Task: estimate the PBEsol+DMFT result for Ca2Ni4AgAs3 (P-4m2).
Answer: maximum PM-phase persistent d-shell moment 0.119 μB, largest instantaneous d-electron local moment 0.987 μB and ratio of the quasiparticle effective mass to the band mass 1.362

Task: estimate the PBEsol+DMFT result for Mn3Pt7 (C2/m).
Answer: maximum PM-phase persistent d-shell moment 3.930 μB and largest instantaneous d-electron local moment 4.037 μB

Q: What does PBEsol+DMFT give for Al2Mn3PdZr2 (P3m1) (+1.6% biaxial strain in the (10-10) plane)?
A: The maximum PM-phase persistent d-shell moment is 2.914 μB and the largest instantaneous d-electron local moment is 3.217 μB.

Task: estimate the PBEsol+DMFT result for BiO6RuSr2 (Fm-3m).
Answer: maximum PM-phase persistent d-shell moment 2.494 μB and largest instantaneous d-electron local moment 2.791 μB

Q: What does PBEsol+DMFT give for CoFe3Mn (I4mm)?
A: The maximum PM-phase persistent d-shell moment is 2.186 μB and the largest instantaneous d-electron local moment is 2.832 μB.

Task: estimate the PBEsol+DMFT result for WC-type molybdenum monocarbide.
Answer: maximum PM-phase persistent d-shell moment 0.077 μB, largest instantaneous d-electron local moment 1.703 μB and ratio of the quasiparticle effective mass to the band mass 1.060

Task: estimate the PBEsol+DMFT result for Fe5Ge2 (Ibam) (+2% biaxial strain in the (001) plane).
Answer: maximum PM-phase persistent d-shell moment 1.990 μB and largest instantaneous d-electron local moment 2.410 μB

Task: estimate the PBEsol+DMFT result for ordered FeIr2Ga0.5Al0.5 (P4/mmm).
Answer: maximum PM-phase persistent d-shell moment 2.889 μB and largest instantaneous d-electron local moment 3.031 μB

Q: What does PBEsol+DMFT give for Co4GeMn3 (P4/mmm)?
A: The maximum PM-phase persistent d-shell moment is 3.432 μB and the largest instantaneous d-electron local moment is 3.618 μB.

Task: estimate the PBEsol+DMFT result for As2CuMnY (I-4m2) (on the lattice of YMnCuP2).
Answer: maximum PM-phase persistent d-shell moment 1.746 μB and largest instantaneous d-electron local moment 2.394 μB

Q: What does PBEsol+DMFT give for MnPRb (P4/nmm) (remark: doubtful: this method may have relaxed the cell to another structure than the given one)?
A: The maximum PM-phase persistent d-shell moment is 3.590 μB and the largest instantaneous d-electron local moment is 3.801 μB.

Q: What does PBEsol+DMFT give for Fe3MnPt (I4mm)?
A: The maximum PM-phase persistent d-shell moment is 3.270 μB and the largest instantaneous d-electron local moment is 3.500 μB.